DFT results

Formula	System	Method	Remark	Result
Cl on O's site in amorphous Ga-Zn oxide (Ga:Zn = 1:2)	at an O site originally bonded to Zn at 1.90 Å, Zn at 1.92 Å, Zn at 1.95 Å, Zn at 2.04 Å, Fermi level at the conduction band minimum, against ½Cl2 and ½O2	DD-PBE0	a learned potential made the glass; not checked against measurements; one site in one model; includes a lasting rearrangement of the glass	E_f (q = +1) 2.25 eV
interstitial O in amorphous In-Ga-Zn-O with an In:Ga:Zn atomic ratio of 1:3:6	at a site where it rests at charge 0 as a peroxide ion, with O bonded to Ga at 1.92 Å, Zn at 2.02 Å, and O bonded to Zn at 2.05 Å, Zn at 2.06 Å, In at 2.65 Å, Fermi level at the conduction band minimum, against ½O2	DD-PBE0	a learned potential made the glass; not checked against measurements, and a related check on crystals missed; a single hole may be bound too weakly; one site in one model	E_f (q = -1) 0.02 eV
Al(CH3)2Cp adsorbed on Al/Sc-terminated Al3Sc(111)	-	r²SCAN+rVV10//rev-vdW-DF2	the same calculation in rev-vdW-DF2 missed its lab check	formation energy (against Al(CH3)2Cp(g)) -1.42 eV; E_form (ref. Al(s), CH4(g), H2(g)) 6.46 eV
N_O defect in melt-quenched amorphous InGaZnO4 (quench rate: 270 K/ps)	oxygen position formerly bound to gallium (1.82 Å) and indium (2.13, 2.18 Å), electron chemical potential at the CBM, atomic references ½N2 and ½O2	HISS	a learned potential made the glass; not checked against measurements, and a related check on crystals missed; a single hole may be bound too weakly; one site in one model	E_f (q = 0) 4.58 eV
CCHC(C)CHCCHC_ads on ruthenium (10-11)	-	r²SCAN+rVV10//rev-vdW-DF2	the same calculation in rev-vdW-DF2 missed its lab check	ΔEf [CH4(g)/H2(g) reference] 7.73 eV
CH3CHCHC adsorbed on Co/Si-terminated CoSi(100)	-	r²SCAN+rVV10//rev-vdW-DF2	the same calculation in rev-vdW-DF2 missed its lab check; the slab's lower magnetic state isn't used	ΔEf [CH4(g)/H2(g) reference] 4.08 eV
cyclo[CH2CH2CH2CHCHCH] adsorbate on the Si-terminated (110) surface of Mo5Si3	-	rev-vdW-DF2	this method missed its lab check	ΔEf [CH4(g)/H2(g) reference] 4.51 eV
interstitial Cl in amorphous In-Ga-Zn-O with an In:Ga:Zn atomic ratio of 3:1:1	site that at charge -1 holds Cl as chloride bridging three In cations at 2.67, 2.85 and 2.90 Å, Fermi energy at the conduction band bottom, half of one Cl2 molecule as reference	DFT-HSE06	a learned potential made the glass; not checked against measurements; one site in one model	E_f (q = -1) -0.30 eV
H interstitial near the m-ZrO2(001)/a-SiO2 interface	6.3 Å into the amorphous SiO2 from interface 1, bonded to 1 O at charge +1, bonded to 1 Si at charge -1, Fermi level at the VBM of monoclinic ZrO2, against H2 molecules	HISS	one site in one model; its depth differs with its charge; not checked against measurements	E_f (q = -1) 6.42 eV
CH3CHCHC on the Al/Ni-terminated (110) surface of NiAl	-	r²SCAN+rVV10//rev-vdW-DF2	the same calculation in rev-vdW-DF2 missed its lab check	ΔEf [CH4(g)/H2(g) reference] 4.65 eV
CH3NC(CH3)O_ads on rhodium (111)	-	rev-vdW-DF2	this method missed its lab check	formation energy referenced to gas-phase CH4, NH3, H2O and H2 2.14 eV
N2 as a molecular interstitial in an amorphous oxide with cation composition In:Zn = 2:1	adjacent to a void, where the charge 0 state is an N2 molecule with one N bound to Zn (2.32 Å) and one bound to no metal, Fermi energy at the conduction band edge, relative to gaseous N2	DFT-r2SCAN	a learned potential made the glass; not checked against measurements; without dispersion; one site in one model	E_f (q = 0) 1.05 eV